According to PBEsol+DMFT, Mo2Ir [I4/mmm] (remark: doubtful: differences from other cells or methods may come from unequal k-meshes, smearings or other settings) has a mass enhancement m*/m of 1.075. According to PBEsol+DMFT, trigonal VTaZr2N4 [P3m1] (remark: doubtful: differences from other cells or methods may come from unequal k-meshes, smearings or other settings) has a mass enhancement m*/m of 1.190. At the PBEsol+DMFT level, hexagonal IrRu2 [P-6m2] (remark: doubtful: differences from other cells or methods may come from unequal k-meshes, smearings or other settings) shows a mass enhancement m*/m of 1.127. According to PBEsol+DMFT, orthorhombic ZrTiGe [Ima2] (at the lattice parameters of TiNbGe) (remark: doubtful: differences from other cells or methods may come from unequal k-meshes, smearings or other settings) has a mass enhancement m*/m of 1.092. At the PBEsol+DMFT level, infinite-layer NiLaO2 (remark: doubtful: the differences between the cells may be largely numerical noise or rounding) shows a mass enhancement m*/m of 9.398. At the PBEsol+DMFT level, TaNb [Fd-3m] (remark: doubtful: differences from other cells or methods may come from unequal k-meshes, smearings or other settings) shows a mass enhancement m*/m of 1.059. At the PBEsol+DMFT level, trigonal V4Te7Se [P3m1] (remark: doubtful: the cells may differ in a second way, such as a distortion that only some of them made, so their differences needn't come from the stated change) shows a mass enhancement m*/m of 2.439.